We ran r²SCAN+rVV10 on ReC4O4Cl [P21/c] and found that its bulk modulus B0 is 14 GPa.

When CuGa31Sb8As24 [R3m] is calculated with r²SCAN+rVV10, the bulk modulus B0 is 69 GPa.

When Ni5S8 [F-43m] is calculated with r²SCAN+rVV10, the bulk modulus B0 is 93 GPa.

We ran DFT (r2SCAN) on MgPd5Te [P4/mmm] and found that its bulk modulus B0 is 135 GPa.

We ran DFT (r2SCAN) on Y3Ni4As4 [Immm] and found that its bulk modulus B0 is 122 GPa.

When RbV3O8 [P21/m] is calculated with DFT (r2SCAN), the bulk modulus B0 is 32 GPa.

We ran r²SCAN+U on Li16Mn7HfTe8O48 [R3] and found that its bulk modulus B0 is 153 GPa.

We ran DFT (r2SCAN) on AgHg2InTe4 [I-42m] and found that its bulk modulus B0 is 41 GPa.

We ran DFT (r2SCAN) on Hf3SnC [Cmcm] and found that its bulk modulus B0 is 144 GPa.

When Cd8Zn3TcTe12 [P1] is calculated with r²SCAN+rVV10, the bulk modulus B0 is 45 GPa.

We ran DFT (r2SCAN) on Sr6CaHf(BO3)6 [R-3] and found that its bulk modulus B0 is 69 GPa.

When PdSbSe [P213] is calculated with DFT (r2SCAN), the bulk modulus B0 is 91 GPa.

When Pb3SnSe4 [Pm-3m] is calculated with r²SCAN+rVV10, the bulk modulus B0 is 55 GPa.

We ran r²SCAN+rVV10 on TaNbC2 [R-3m] and found that its bulk modulus B0 is 330 GPa.

We ran DFT (r2SCAN) on LiInSiO4 [Pnma] and found that its bulk modulus B0 is 112 GPa.

When TiWRe2 [Fm-3m] is calculated with r²SCAN+rVV10, the bulk modulus B0 is 310 GPa.

We ran DFT (r2SCAN) on Ta6W3Mo [P21/m] and found that its bulk modulus B0 is 241 GPa.

When Hf3Pd3Al2 [P63/mcm] is calculated with DFT (r2SCAN), the bulk modulus B0 is 152 GPa.

When YSc2Te [Cmcm] is calculated with DFT-PBEsol, the bulk modulus B0 is 68 GPa.

We ran r²SCAN+rVV10 on Sc3MgIn [I4mm] and found that its bulk modulus B0 is 62 GPa.

We ran r²SCAN+rVV10 on Na6ScTa3Si6O24 [P1] and found that its bulk modulus B0 is 105 GPa.

When Sr4Cu2O7 [Cmmm] is calculated with DFT (r2SCAN), the bulk modulus B0 is 58 GPa.

When FeB2 [Pnma] is calculated with DFT (r2SCAN), the bulk modulus B0 is 327 GPa.

We ran r²SCAN+rVV10 on Sc2GeO5 [C2/c] and found that its bulk modulus B0 is 128 GPa.